Relaxed structures from a DFT study of these cases:
- an O vacancy with added SH near the interface of amorphous SiO2 on amorphous InGaZnO4
- an O vacancy near the interface of amorphous SiO2 on amorphous InGaZnO4

They can include metastable forms and reference structures, such as a clean host or a free molecule. Learned potentials proposed many of the starting structures, and made any amorphous part.

A periodic cell (Ga20HIn20O149SSi35Zn20, charge +5, net moment 2 μB), relaxed in r2SCAN:
246
Lattice="11 0 0 0 11 0 0 0 26.3236" pbc="T T T"
Si 9.363 10.177 0.09
O 7.685 10.113 0.19
O 4.558 10.322 0.353
O 6.705 1.917 0.503
Zn 0.466 5.763 0.479
O 1.584 7.429 0.538
O 9.917 0.611 0.65
O 4.585 3.747 0.646
Ga 6.236 0.174 0.738
Zn 8.719 2.169 0.678
O 1.938 2.485 0.704
O 1.776 10.358 0.692
In 5.438 5.825 0.934
O 9.575 5.956 1.073
O 6.777 7.46 1.141
O 10.02 9.041 1.067
In 0.858 0.975 1.666
Zn 2.901 3.833 1.847
Ga 0.849 8.781 1.771
In 8.736 7.587 1.961
O 1.022 4.819 2.186
O 9.123 3.02 2.339
Zn 4.363 9.719 2.422
O 6.019 10.984 2.53
O 4.298 5.613 2.643
O 2.469 8.723 2.773
Ga 10.633 3.793 2.938
O 3.295 0.278 3.1
O 10.753 7.666 3.113
O 0.468 10.456 3.136
O 6.049 3.071 3.17
Zn 3.467 7.19 3.4
O 0.624 2.256 3.485
O 3.371 3.159 3.582
In 4.85 1.489 3.731
Zn 7.83 2.647 3.692
O 8.072 8.654 3.734
Ga 5.377 4.642 3.816
Zn 0.647 6.088 3.755
O 4.93 8.428 3.881
Zn 7.217 10.412 3.946
O 6.937 5.744 4.014
Ga 2.132 10.194 4.024
O 8.445 0.855 4.428
Zn 6.541 7.564 4.432
O 10.191 4.794 4.489
In 10.583 0.73 4.686
Ga 2.245 2.425 4.797
O 2.27 6.426 4.756
In 9.85 8.361 4.898
O 5.679 10.961 5.203
O 1.774 0.729 5.376
O 7.296 3.241 5.625
O 4.758 4.933 5.57
In 8.143 5.216 5.632
O 2.567 9.233 5.569
Zn 4.67 9.192 5.69
O 4.271 2.221 5.835
Ga 2.955 5.136 5.905
O 10.508 10.009 5.889
O 1.799 3.725 6.098
Zn 10.82 3.922 6.203
O 0.117 7.182 6.195
O 10.222 2.061 6.276
O 8.5 7.303 6.261
Ga 1.848 7.733 6.355
In 8.104 1.398 6.481
Ga 4.895 0.743 6.727
Ga 5.53 3.532 6.709
O 5.929 7.931 6.659
O 2.972 6.46 7.248
O 9.463 4.937 7.309
In 1.971 10.75 7.254
O 4.175 10.216 7.42
O 7.905 10.396 7.42
Ga 7.49 8.542 7.518
O 6.183 1.741 7.564
O 6.671 4.925 7.573
Zn 5.085 6.381 7.559
Ga 9.999 6.796 7.649
Zn 9.855 10.025 7.738
O 4.182 4.11 8.075
O 1.685 8.762 8.104
Zn 10.584 1.88 8.281
O 2.844 1.339 8.424
O 8.641 2.25 8.393
O 0.271 0.096 8.482
Ga 2.638 3.14 8.521
Ga 8.046 4.022 8.525
O 9.148 8.273 8.562
O 0.783 3.384 8.758
O 0.338 6.252 8.897
In 2.235 7.067 9.242
Ga 6.755 1.258 9.286
O 4.324 7.392 9.325
In 4.63 9.633 9.378
O 6.64 8.651 9.548
Ga 10.912 4.675 9.727
O 6.734 3.136 9.84
Zn 5.094 4.132 9.939
O 9.056 4.763 9.925
Zn 0.995 9.61 9.883
O 5.188 0.528 9.979
O 3.334 3.269 10.399
O 7.889 0.5 10.554
In 3.23 1.118 10.629
Ga 5.657 7.391 10.624
In 8.419 9.337 10.581
O 2.884 10.021 10.592
O 6.346 5.738 10.733
O 10.363 10.029 10.796
O 1.51 7.882 11.039
Ga 8.114 5.613 11.293
O 9.903 2.382 11.357
O 0.642 4.869 11.436
Ga 10.585 0.696 11.508
In 7.874 2.459 11.477
O 1.328 1.304 11.629
O 9.015 7.157 11.649
Zn 2.333 4.019 11.853
O 3.748 5.591 11.876
O 4.93 8.482 11.945
In 0.245 6.87 12.365
In 2.838 8.964 12.543
O 6.059 2.5 12.584
O 8.185 4.288 12.581
O 7.613 9.441 12.577
Zn 10.408 3.78 12.665
O 3.745 0.939 12.809
S 4.483 5.811 13.183
O 10.001 0.052 13.265
Si 5.151 1.43 13.423
Zn 8.556 7.925 13.446
Ga 5.865 9.209 13.429
Zn 8.03 0.131 13.493
O 2.083 7.226 13.514
O 2.601 3.308 13.622
O 10.429 8.389 13.627
O 6.067 0.132 13.728
In 1.716 1.331 13.688
O 10.42 5.468 13.726
O 1.403 10.217 13.744
O 10.951 2.523 14.146
Si 10.829 9.877 14.074
O 8.264 1.949 14.244
In 6.978 3.655 14.246
O 6.782 7.793 14.358
O 4.194 9.252 14.401
H 2.012 7.244 14.476
O 4.88 2.498 14.728
Si 3.411 3.245 15.025
Si 9.629 2.404 15.069
O 6.306 5.284 15.161
Si 9.862 5.399 15.233
O 9.117 3.935 15.448
O 8.682 6.51 15.429
Si 7.04 6.669 15.527
O 3.421 4.735 15.644
O 10.382 10.023 15.621
O 2.566 2.067 15.849
Si 4.175 9.67 15.994
O 0.093 5.515 16.232
O 9.879 1.484 16.345
O 5.506 10.53 16.306
O 2.861 10.571 16.337
O 8.014 10.69 16.631
Si 9.612 10.919 16.728
O 6.581 7.203 16.96
O 4.22 8.393 16.965
Si 2.667 0.971 17.138
Si 6.608 0.08 17.348
Si 3.578 4.863 17.291
O 6.412 1.695 17.515
O 4.524 3.574 17.461
O 2.063 4.769 17.834
Si 0.555 5.385 17.775
Si 5.222 7.442 17.823
O 4.372 6.08 17.938
O 1.312 1.081 17.961
O 3.914 1.219 18.124
O 10.183 10.61 18.185
Si 5.107 2.317 18.267
O 0.549 6.903 18.32
O 10.531 4.425 18.563
O 6.465 10.465 18.824
Si 0.125 0.659 18.999
O 5.719 8.017 19.249
O 10.183 1.923 19.331
O 2.583 8.007 19.637
O 5.431 2.812 19.755
Si 10.342 3.442 19.844
Si 1.115 7.329 19.768
Si 5.826 9.5 19.952
O 4.293 9.85 20.344
O 0.729 10.974 20.308
O 3.155 4.029 20.404
O 0.142 8.392 20.498
O 1.27 5.972 20.622
O 9.047 3.912 20.706
O 0.671 3.454 20.755
Si 4.686 3.761 20.84
Si 3.324 8.691 20.919
O 5.367 5.228 20.991
Si 1.791 4.537 21.117
O 6.638 9.635 21.332
Si 0.685 9.701 21.305
O 4.097 7.528 21.746
O 2.184 9.377 21.837
O 4.742 2.986 22.248
Si 5.096 6.329 22.153
Si 8.726 3.908 22.289
O 6.525 6.979 22.5
O 7.366 3.104 22.614
O 10.754 10.013 22.561
O 2.013 4.671 22.703
O 5.982 0.805 22.821
Si 6.674 10.345 22.81
O 8.602 5.417 22.936
O 8.962 8.097 22.915
O 10.026 3.302 23.034
Si 5.987 2.385 23.084
O 8.247 10.637 23.085
Si 7.952 6.88 23.215
O 4.455 5.53 23.444
Si 9.437 9.598 23.357
Si 2.979 5.015 23.93
O 6.021 9.442 23.977
O 5.684 2.738 24.637
Si 10.505 3.372 24.572
O 0.689 2.287 24.766
O 2.952 3.658 24.844
O 2.397 6.287 24.771
O 7.695 6.894 24.84
O 9.787 9.718 24.938
O 10.856 4.878 25.135
O 2.85 9.051 25.106
O 2.936 0.89 25.188
Si 2.182 2.341 25.401
O 9.115 3.115 25.416
In 6.311 8.374 25.634
In 8.701 5.231 25.695
Si 2.793 7.535 25.722
Si 3.025 10.442 25.944
Si 5.881 3.196 26.16
O 4.359 7.299 26.212
O 6.828 4.535 26.315

A periodic cell (Ga20HIn20O149SSi35Zn20, charge +4, net moment 1 μB), relaxed in r2SCAN:
246
Lattice="11 0 0 0 11 0 0 0 26.3236" pbc="T T T"
O 6.817 4.553 0.026
Si 9.345 10.185 0.101
O 7.666 10.132 0.194
O 4.545 10.347 0.363
O 6.681 1.93 0.502
Zn 0.446 5.786 0.504
O 1.565 7.45 0.549
O 9.899 0.624 0.646
O 4.561 3.773 0.637
Zn 8.7 2.181 0.674
O 1.911 2.5 0.701
O 1.762 10.38 0.704
Ga 6.22 0.19 0.772
In 5.423 5.849 0.957
O 9.556 5.987 1.097
O 6.774 7.476 1.136
O 9.996 9.052 1.082
In 0.835 0.991 1.679
Ga 0.833 8.795 1.804
Zn 2.883 3.836 1.851
In 8.71 7.607 2.009
O 1.002 4.827 2.191
O 9.096 3.037 2.332
Zn 4.361 9.737 2.456
O 6.009 10.992 2.561
O 4.303 5.639 2.667
O 2.479 8.738 2.776
Ga 10.614 3.795 2.942
O 3.301 0.297 3.124
O 10.746 7.68 3.133
O 0.456 10.456 3.136
O 6.033 3.08 3.163
Zn 3.494 7.225 3.442
O 0.593 2.255 3.479
O 3.354 3.167 3.572
Zn 7.812 2.634 3.692
In 4.855 1.5 3.809
Ga 5.389 4.656 3.828
Zn 0.631 6.09 3.78
O 8.056 8.663 3.779
O 4.955 8.462 3.931
O 6.941 5.763 4.028
Ga 2.124 10.213 4.026
Zn 7.154 10.401 4.016
O 8.425 0.839 4.422
O 10.178 4.79 4.49
Zn 6.546 7.563 4.578
In 10.559 0.735 4.702
Ga 2.256 2.439 4.814
O 2.27 6.434 4.751
In 9.842 8.37 4.931
O 5.66 0.062 5.31
O 1.75 0.744 5.365
O 7.263 3.225 5.617
O 4.76 4.952 5.577
In 8.137 5.195 5.646
O 2.541 9.24 5.563
Zn 4.71 9.278 5.72
O 4.226 2.285 5.828
Ga 2.957 5.146 5.906
O 10.556 10.007 5.914
O 1.778 3.752 6.08
Zn 10.807 3.903 6.207
O 0.115 7.157 6.183
O 10.157 2.058 6.277
O 8.498 7.288 6.263
Ga 1.844 7.724 6.345
In 7.992 1.356 6.472
Ga 5.524 3.555 6.735
O 5.947 7.921 6.662
Ga 4.653 0.858 6.925
O 2.985 6.474 7.239
In 1.916 10.692 7.215
O 9.463 4.92 7.308
O 4.159 10.152 7.434
O 7.942 10.368 7.402
O 6.11 1.768 7.599
O 6.691 4.933 7.555
Zn 5.095 6.374 7.594
Ga 7.503 8.524 7.552
Ga 10.017 6.765 7.656
Zn 9.874 10.013 7.768
O 4.19 4.135 8.117
O 1.632 8.734 8.095
O 3.005 1.327 8.183
Zn 10.515 1.864 8.262
O 8.571 2.228 8.387
O 0.294 0.117 8.494
Ga 2.662 3.102 8.503
Ga 8.027 4.024 8.556
O 9.174 8.243 8.563
O 0.8 3.31 8.725
O 0.383 6.191 8.866
In 2.248 7.059 9.234
Ga 6.748 1.311 9.316
O 4.337 7.383 9.335
In 4.653 9.619 9.384
O 6.653 8.667 9.529
Ga 10.975 4.617 9.716
O 6.729 3.174 9.886
O 9.124 4.734 9.909
Zn 0.998 9.598 9.899
O 5.176 0.533 9.96
Zn 5.053 4.13 10.092
O 3.253 3.142 10.362
O 7.874 0.506 10.576
O 6.507 5.821 10.587
Ga 5.668 7.386 10.641
In 8.403 9.335 10.607
O 2.895 10 10.572
In 3.247 1.071 10.691
O 10.339 10.027 10.758
O 1.502 7.894 11.011
O 9.928 2.381 11.325
Ga 8.201 5.637 11.253
O 0.711 4.853 11.417
Ga 10.566 0.678 11.498
In 7.898 2.45 11.526
O 1.322 1.206 11.624
O 9.089 7.177 11.639
O 4.138 5.245 11.7
Zn 2.461 4.114 11.862
O 4.957 8.523 11.921
In 0.264 6.856 12.344
O 6.003 2.396 12.498
O 8.193 4.315 12.54
Zn 10.467 3.77 12.643
In 2.868 8.912 12.55
O 7.631 9.415 12.606
O 3.73 0.859 12.846
S 4.879 5.56 13.091
O 9.991 0.021 13.256
Si 5.149 1.365 13.424
O 2.15 7.109 13.384
Zn 8.019 0.143 13.51
Zn 8.592 7.898 13.459
Ga 5.884 9.146 13.458
O 2.588 3.276 13.601
O 10.463 8.363 13.636
In 1.685 1.312 13.678
O 10.432 5.459 13.701
O 1.411 10.189 13.749
O 6.067 0.077 13.76
In 6.756 3.818 14.049
O 8.205 2.037 14.131
O 10.916 2.496 14.115
Si 10.836 9.857 14.072
H 2.248 6.949 14.33
O 6.819 7.727 14.362
O 4.2 9.194 14.424
O 4.875 2.459 14.704
Si 9.555 2.438 15.008
Si 3.414 3.223 14.994
Si 9.896 5.399 15.221
O 6.438 5.244 15.429
O 9.155 3.959 15.453
O 8.764 6.558 15.457
O 3.453 4.719 15.602
Si 7.116 6.677 15.602
O 10.375 10.018 15.614
O 2.565 2.06 15.84
Si 4.161 9.648 16.005
O 0.156 5.519 16.196
O 9.783 1.484 16.273
O 5.473 10.534 16.316
O 2.846 10.555 16.336
O 7.982 10.655 16.608
Si 9.575 10.926 16.688
O 6.652 7.339 16.99
O 4.22 8.4 17.016
Si 2.659 0.965 17.123
Si 3.63 4.87 17.243
Si 6.593 0.059 17.346
O 4.521 3.55 17.442
O 6.408 1.667 17.548
Si 0.597 5.403 17.741
O 2.12 4.828 17.814
Si 5.265 7.458 17.831
O 1.295 1.079 17.936
O 4.472 6.059 17.886
O 3.894 1.212 18.127
O 10.142 10.642 18.157
Si 5.096 2.306 18.264
O 0.548 6.917 18.304
O 10.585 4.437 18.543
O 6.466 10.426 18.82
Si 0.101 0.672 18.968
O 10.18 1.948 19.309
O 5.708 7.994 19.296
O 2.57 8.012 19.635
O 5.405 2.82 19.752
Si 10.353 3.463 19.822
Si 1.099 7.337 19.756
Si 5.82 9.492 19.964
O 0.689 10.981 20.285
O 3.14 4.048 20.417
O 4.287 9.853 20.351
O 0.124 8.399 20.485
O 1.246 5.984 20.618
O 9.054 3.935 20.681
O 0.663 3.462 20.763
Si 4.672 3.774 20.838
Si 3.305 8.7 20.916
O 5.354 5.242 20.994
Si 1.774 4.555 21.123
Si 0.66 9.714 21.288
O 6.629 9.659 21.346
O 4.063 7.536 21.756
O 2.161 9.399 21.819
O 4.735 3.001 22.248
Si 5.073 6.343 22.155
Si 8.719 3.936 22.263
O 6.497 7.004 22.503
O 7.362 3.123 22.586
O 10.736 10.019 22.555
O 1.989 4.703 22.709
O 5.976 0.829 22.842
Si 6.665 10.368 22.822
O 8.585 5.449 22.887
O 8.934 8.119 22.918
O 10.011 3.339 23.031
Si 5.986 2.414 23.084
O 8.239 10.662 23.095
Si 7.929 6.895 23.208
O 4.436 5.541 23.445
Si 9.423 9.614 23.363
Si 2.96 5.034 23.937
O 6.014 9.459 23.984
O 5.695 2.79 24.633
Si 10.48 3.403 24.573
O 0.665 2.315 24.76
O 2.932 3.669 24.838
O 2.386 6.304 24.785
O 7.675 6.893 24.833
O 9.771 9.725 24.945
O 10.829 4.906 25.148
O 2.837 9.07 25.121
O 2.913 0.905 25.19
Si 2.157 2.357 25.401
O 9.09 3.138 25.414
In 6.303 8.393 25.642
In 8.682 5.255 25.729
Si 2.779 7.554 25.739
Si 3.012 10.463 25.961
Si 5.866 3.219 26.17
O 4.347 7.316 26.222

A periodic cell (Ga20HIn20O149SSi35Zn20, charge +5), relaxed in r2SCAN:
246
Lattice="11 0 0 0 11 0 0 0 26.3236" pbc="T T T"
O 6.807 4.553 0.006
Si 9.337 10.184 0.121
O 7.659 10.126 0.217
O 4.534 10.338 0.376
O 6.672 1.928 0.493
Zn 0.444 5.782 0.513
O 4.558 3.77 0.635
O 1.565 7.444 0.558
O 9.889 0.621 0.676
Zn 8.695 2.183 0.681
O 1.904 2.499 0.71
O 1.76 10.37 0.724
Ga 6.208 0.189 0.768
In 5.412 5.846 0.942
O 9.554 5.974 1.115
O 6.763 7.473 1.147
O 9.991 9.043 1.097
In 0.831 0.988 1.69
Zn 2.881 3.832 1.849
Ga 0.828 8.79 1.806
In 8.702 7.596 2.015
O 1.001 4.832 2.214
O 9.096 3.048 2.342
Zn 4.344 9.719 2.455
O 5.995 10.987 2.56
O 4.301 5.64 2.668
O 2.457 8.711 2.808
Ga 10.612 3.8 2.961
O 3.288 0.268 3.147
O 0.444 10.449 3.149
O 6.027 3.077 3.172
O 10.742 7.666 3.159
O 0.586 2.257 3.499
Zn 3.472 7.197 3.471
O 3.335 3.156 3.57
Zn 7.807 2.643 3.688
In 4.843 1.489 3.781
Ga 5.391 4.661 3.82
Zn 0.654 6.088 3.788
O 8.052 8.649 3.798
O 6.951 5.758 4.045
O 4.929 8.449 3.951
Ga 2.104 10.187 4.044
Zn 7.152 10.391 3.998
O 8.409 0.839 4.42
O 10.192 4.786 4.533
Zn 6.528 7.557 4.557
In 10.544 0.738 4.697
Ga 2.271 2.421 4.833
O 2.269 6.406 4.822
In 9.843 8.352 4.949
O 5.655 0.047 5.306
O 1.726 0.73 5.371
O 7.263 3.243 5.628
O 4.758 4.943 5.564
O 2.496 9.215 5.606
In 8.153 5.21 5.666
Zn 4.704 9.258 5.732
O 4.2 2.256 5.803
O 10.525 10.011 5.925
Ga 2.978 5.129 5.983
O 1.811 3.704 6.18
Zn 10.806 3.893 6.238
O 10.125 2.055 6.284
O 0.111 7.165 6.256
O 8.5 7.296 6.316
Ga 1.849 7.686 6.411
In 7.961 1.353 6.454
Ga 5.516 3.546 6.696
O 5.933 7.915 6.691
Ga 4.644 0.822 6.881
In 1.885 10.661 7.203
O 2.967 6.454 7.335
O 9.467 4.941 7.37
O 4.152 10.133 7.443
O 7.881 10.386 7.45
O 6.074 1.768 7.566
O 6.653 4.939 7.561
Ga 7.473 8.522 7.592
Zn 5.098 6.397 7.654
Ga 10.002 6.802 7.71
Zn 9.815 10.033 7.746
O 4.134 4.098 8.037
O 2.943 1.293 8.149
O 1.627 8.714 8.192
Zn 10.451 1.855 8.261
O 8.516 2.232 8.392
Ga 2.569 3.08 8.351
O 0.248 0.116 8.495
Ga 7.974 4.032 8.553
O 9.16 8.286 8.604
O 0.716 3.328 8.679
O 0.323 6.298 9.053
Ga 6.719 1.293 9.267
In 2.265 7.069 9.385
O 4.332 7.42 9.403
In 4.678 9.601 9.394
O 6.65 8.628 9.569
Ga 10.907 4.618 9.685
Zn 0.951 9.686 9.828
O 5.151 0.531 9.944
O 6.641 3.161 9.861
Zn 4.933 4.096 9.947
O 9.062 4.668 9.953
O 3.155 3.084 10.24
O 7.841 0.506 10.546
O 6.471 5.805 10.544
O 2.812 9.999 10.516
In 3.199 1.059 10.585
In 8.369 9.378 10.586
Ga 5.602 7.369 10.786
O 10.358 9.962 10.834
O 3.78 5.28 11.35
Ga 8.122 5.604 11.262
O 9.88 2.314 11.389
O 0.616 4.802 11.406
O 1.726 7.75 11.385
In 7.854 2.472 11.451
Ga 10.568 0.638 11.55
O 1.317 1.201 11.652
O 9.028 7.142 11.662
Zn 2.344 3.961 11.769
O 4.978 8.815 11.848
In 0.093 6.82 12.2
In 2.934 9.125 12.538
O 6.041 2.484 12.562
Zn 10.415 3.744 12.649
O 8.177 4.298 12.577
S 4.622 5.862 12.592
O 7.698 9.457 12.646
O 3.748 0.871 12.8
O 10.05 0.003 13.314
Si 5.147 1.411 13.406
Ga 5.903 9.256 13.431
O 3.474 6.603 13.499
Zn 8.598 7.915 13.49
Zn 8.073 0.155 13.564
O 2.613 3.291 13.571
O 10.537 8.313 13.64
In 1.71 1.322 13.697
O 10.5 5.457 13.703
O 6.097 0.149 13.752
O 1.453 10.168 13.788
O 10.959 2.518 14.139
Si 10.876 9.814 14.106
O 8.267 1.985 14.245
In 6.926 3.677 14.202
H 3.337 6.054 14.315
O 6.712 7.733 14.264
O 4.191 9.291 14.389
O 4.867 2.485 14.705
Si 3.414 3.255 14.981
Si 9.635 2.428 15.068
O 6.321 5.245 15.247
Si 9.88 5.428 15.191
O 8.672 6.542 15.291
O 9.159 3.965 15.444
O 3.419 4.788 15.546
Si 7.015 6.667 15.476
O 10.38 9.965 15.64
O 2.549 2.102 15.83
Si 4.163 9.693 15.99
O 0.066 5.612 16.229
O 9.899 1.468 16.313
O 5.502 10.537 16.307
O 2.857 10.606 16.327
O 8.011 10.711 16.61
Si 9.616 10.912 16.718
O 6.608 7.286 16.896
O 4.207 8.407 16.95
Si 2.656 1.007 17.128
Si 3.589 4.914 17.214
Si 6.607 0.107 17.337
O 4.474 3.576 17.343
O 6.399 1.723 17.481
O 2.078 4.862 17.762
Si 0.553 5.449 17.759
Si 5.253 7.478 17.783
O 4.443 6.084 17.868
O 1.305 1.098 17.957
O 3.905 1.258 18.11
Si 5.093 2.368 18.212
O 10.175 10.627 18.185
O 0.529 6.95 18.339
O 10.566 4.449 18.544
O 6.476 10.505 18.82
Si 0.112 0.684 18.997
O 5.742 8.048 19.213
O 10.175 1.956 19.305
O 5.418 2.923 19.674
O 2.576 8.014 19.652
Si 10.352 3.471 19.828
Si 1.099 7.358 19.79
Si 5.833 9.526 19.938
O 0.7 0.012 20.319
O 4.294 9.865 20.312
O 3.149 4.091 20.397
O 0.139 8.429 20.521
O 1.232 5.993 20.633
O 0.679 3.463 20.743
O 9.063 3.947 20.692
Si 4.686 3.82 20.813
Si 3.323 8.722 20.918
O 5.366 5.282 20.992
Si 1.778 4.564 21.122
Si 0.682 9.742 21.322
O 6.628 9.66 21.329
O 4.096 7.571 21.759
O 2.192 9.431 21.828
O 4.759 3.005 22.196
Si 5.085 6.365 22.17
Si 8.729 3.944 22.276
O 6.51 7.013 22.535
O 7.372 3.132 22.593
O 10.765 10.036 22.595
O 1.994 4.692 22.707
O 5.986 0.833 22.82
Si 6.677 10.372 22.81
O 8.597 5.455 22.903
O 8.955 8.127 22.926
O 10.022 3.343 23.036
Si 5.991 2.418 23.065
O 8.252 10.666 23.072
Si 7.95 6.905 23.225
O 4.431 5.547 23.442
Si 9.434 9.624 23.374
Si 2.958 5.032 23.939
O 6.033 9.472 23.985
O 5.677 2.788 24.614
Si 10.482 3.398 24.582
O 0.661 2.306 24.77
O 2.927 3.667 24.842
O 2.38 6.302 24.785
O 7.702 6.908 24.852
O 9.758 9.739 24.961
O 2.823 9.069 25.125
O 2.908 0.902 25.206
O 10.831 4.898 25.164
Si 2.152 2.354 25.409
O 9.088 3.133 25.418
In 6.311 8.394 25.642
In 8.684 5.25 25.737
Si 2.773 7.552 25.739
Si 3.002 10.457 25.97
Si 5.857 3.217 26.151
O 4.344 7.319 26.216

A periodic cell (Ga20HIn20O149SSi35Zn20, charge +5), relaxed in r2SCAN:
246
Lattice="11 0 0 0 11 0 0 0 26.3236" pbc="T T T"
Si 9.407 10.205 0.081
O 7.728 10.08 0.237
O 4.604 10.302 0.331
Zn 0.547 5.747 0.41
O 6.749 1.903 0.482
O 1.647 7.439 0.542
O 4.62 3.724 0.617
Ga 6.275 0.171 0.745
O 9.951 0.625 0.67
Zn 8.765 2.186 0.696
O 1.983 2.47 0.669
O 1.835 10.364 0.677
In 5.443 5.757 0.9
O 9.649 5.964 0.966
O 10.124 9.056 0.995
O 6.784 7.423 1.296
In 0.928 0.978 1.685
Zn 2.888 3.839 1.833
Ga 0.905 8.806 1.762
In 8.909 7.594 1.887
O 1.08 4.839 2.125
O 9.137 3.111 2.311
Zn 4.307 9.762 2.408
O 6.008 10.961 2.522
O 4.271 5.644 2.605
O 2.488 8.753 2.78
Ga 10.688 3.82 2.903
O 3.264 0.321 3.114
O 6.032 3.07 3.138
O 10.783 7.703 3.112
O 0.476 10.464 3.142
O 0.65 2.267 3.441
Zn 3.435 7.197 3.43
Zn 6.487 7.521 3.439
O 3.398 3.194 3.573
O 8.107 8.684 3.586
In 4.877 1.476 3.718
Zn 7.843 2.834 3.68
Zn 0.683 6.114 3.735
Ga 5.255 4.59 3.808
O 4.909 8.457 3.851
Zn 7.27 10.443 3.926
O 6.836 5.722 3.955
Ga 2.124 10.212 4.063
O 8.416 0.962 4.372
O 10.266 4.867 4.394
In 10.566 0.776 4.654
Ga 2.302 2.439 4.84
O 2.262 6.462 4.803
In 9.771 8.363 4.903
O 5.736 10.943 5.192
O 1.721 0.744 5.386
O 7.268 3.358 5.6
O 4.71 4.911 5.578
O 2.535 9.237 5.586
Zn 4.803 9.115 5.702
O 4.212 2.182 5.801
In 7.845 5.429 5.758
O 10.174 10.106 5.873
Ga 2.919 5.162 5.968
O 1.754 3.756 6.068
Zn 10.738 4.028 6.106
O 10.21 2.147 6.216
O 0.061 7.276 6.231
O 8.398 7.424 6.34
In 8.105 1.515 6.403
Ga 1.821 7.757 6.411
Ga 4.937 0.74 6.694
Ga 5.478 3.542 6.733
O 5.762 8.061 7.074
O 9.385 5.012 7.264
O 2.904 6.464 7.324
In 2.008 10.784 7.272
O 4.138 10.262 7.364
O 6.183 1.818 7.489
O 6.621 4.964 7.608
Zn 5.002 6.375 7.738
Ga 9.947 6.849 7.676
Ga 7.424 8.59 7.704
O 7.731 10.559 7.732
Zn 9.775 10.102 7.787
O 4.164 4.136 8.093
O 1.69 8.783 8.147
Zn 10.63 1.934 8.194
O 0.263 0.134 8.432
O 8.665 2.237 8.353
O 2.829 1.385 8.459
Ga 8.018 4.005 8.527
Ga 2.635 3.181 8.598
O 9.145 8.35 8.601
O 0.785 3.434 8.751
O 0.272 6.313 8.962
Ga 6.936 1.032 9.113
In 4.702 9.543 9.259
In 2.177 7.102 9.352
O 4.263 7.359 9.456
Ga 10.89 4.687 9.732
O 6.667 8.544 9.673
O 5.279 0.453 9.819
O 6.763 3.074 9.769
O 9.032 4.781 9.909
Zn 1.016 9.683 9.872
Zn 5.145 4.066 9.996
O 3.373 3.284 10.451
O 2.945 9.996 10.499
O 7.941 0.442 10.593
In 3.335 1.093 10.578
In 8.417 9.289 10.685
O 6.28 5.672 10.806
Ga 5.585 7.331 10.769
O 10.369 9.998 10.768
O 1.47 7.921 11.181
O 9.908 2.357 11.324
Ga 8.062 5.57 11.301
In 7.855 2.399 11.409
O 0.639 4.86 11.431
Ga 10.582 0.671 11.465
O 1.363 1.17 11.558
O 8.953 7.126 11.695
Zn 2.471 4.201 11.896
O 3.537 5.879 12.022
O 5.045 8.593 11.976
In 0.101 6.83 12.28
O 6.05 2.469 12.544
O 8.189 4.218 12.545
In 2.923 9.107 12.481
Zn 10.397 3.748 12.629
O 7.713 9.436 12.71
O 3.776 0.873 12.762
O 10.086 0.037 13.259
S 3.414 6.723 13.343
Si 5.166 1.397 13.403
Zn 8.096 0.139 13.535
Ga 5.919 9.225 13.508
In 1.704 1.328 13.604
O 2.617 3.273 13.601
Zn 8.592 7.891 13.566
O 10.504 8.348 13.634
O 10.345 5.444 13.704
O 6.11 0.14 13.757
O 1.468 10.188 13.769
O 1.885 6.396 13.881
O 10.966 2.536 14.127
Si 10.887 9.848 14.073
O 8.289 1.939 14.247
In 6.967 3.625 14.195
O 6.766 7.761 14.39
O 4.23 9.318 14.448
H 1.915 5.725 14.596
O 4.885 2.467 14.703
Si 3.42 3.204 15.01
Si 9.652 2.4 15.062
O 6.296 5.223 15.136
Si 9.838 5.375 15.227
O 8.664 6.49 15.433
O 9.123 3.912 15.474
Si 7 6.606 15.524
O 3.365 4.709 15.617
O 10.391 9.988 15.61
O 2.58 2.041 15.843
Si 4.188 9.681 16.041
O 0.108 5.492 16.194
O 9.93 1.464 16.32
O 5.519 10.537 16.365
O 2.864 10.553 16.416
O 8.041 10.696 16.637
Si 9.643 10.907 16.716
O 6.569 7.114 16.976
O 4.241 8.38 16.979
Si 2.672 0.981 17.158
Si 3.566 4.843 17.267
Si 6.644 0.08 17.377
O 4.54 3.568 17.396
O 6.442 1.694 17.542
O 2.052 4.732 17.819
Si 0.556 5.375 17.75
Si 5.219 7.407 17.828
O 4.335 6.061 17.939
O 1.321 1.136 17.985
O 3.922 1.246 18.14
Si 5.124 2.334 18.248
O 10.214 10.626 18.18
O 0.577 6.898 18.282
O 10.514 4.446 18.551
O 6.528 10.449 18.852
Si 0.125 0.696 19.002
O 5.731 7.992 19.248
O 10.163 1.949 19.34
O 2.61 7.995 19.618
O 5.445 2.868 19.722
Si 1.131 7.336 19.731
Si 10.336 3.472 19.843
Si 5.846 9.477 19.947
O 0.723 0.011 20.316
O 4.311 9.848 20.312
O 3.167 4.062 20.403
O 0.161 8.416 20.439
O 1.262 5.991 20.609
O 0.679 3.474 20.734
O 9.064 3.981 20.726
Si 4.7 3.788 20.825
Si 3.34 8.694 20.895
O 5.387 5.251 20.987
Si 1.794 4.56 21.105
Si 0.697 9.711 21.273
O 6.624 9.581 21.351
O 4.115 7.546 21.747
O 2.196 9.385 21.803
O 4.763 2.99 22.221
Si 5.107 6.342 22.154
Si 8.737 3.914 22.308
O 6.537 6.973 22.533
O 10.771 9.981 22.543
O 7.384 3.089 22.598
O 2.011 4.697 22.693
O 5.986 0.788 22.787
Si 6.686 10.331 22.806
O 10.046 3.287 23.015
O 8.972 8.083 22.963
O 8.266 10.64 23.023
Si 6 2.368 23.053
O 8.587 5.396 23.057
Si 7.943 6.89 23.28
Si 9.447 9.606 23.339
O 4.463 5.53 23.433
Si 2.992 5.006 23.916
O 6.083 9.454 24.019
Si 10.55 3.332 24.547
O 5.704 2.704 24.613
O 0.732 2.243 24.725
O 2.981 3.638 24.808
O 2.433 6.264 24.799
O 7.681 6.922 24.91
O 9.793 9.79 24.911
O 10.915 4.835 25.096
O 2.901 9.038 25.087
O 2.992 0.876 25.155
Si 2.22 2.318 25.37
O 9.163 3.078 25.399
In 8.744 5.192 25.63
Si 2.843 7.531 25.721
In 6.314 8.392 25.704
Si 3.072 10.435 25.917
Si 5.918 3.17 26.128
O 4.42 7.293 26.201
O 6.863 4.516 26.268
